## Cu2AuTaTe4 (#111)
r2SCAN+rVV10 results
total magnetic moment per atom: 0.00 Bohr magnetons per atom